* methylated amorphous SiO2 with 2.8 Si-CH3/nm² and 1.4 OH/nm² (model of SiOCH), reaction O-H* + Al(iBu)3 → O-Al(iBu)2* + isobutane (Al(iBu)3 = triisobutylaluminium), simulation cell cross-section 1.45 nm²: HSE06-D3(BJ)//r²SCAN+rVV10 (remark: r2SCAN+rVV10 missed its lab check on barriers; crowded by its periodic images; one patch of a glass that a learned potential made; the slab may have a lower form) activation energy Ea referenced to the adsorbed state 0.29 eV